Simulation summary

vdW-DF2 run on hexafluoroacetylacetone (enol) adsorbed on bare Ta(110), coverage 0.81 per nm², intact finished: d_min(O_ads-Ta_surf) = 2.15 angstrom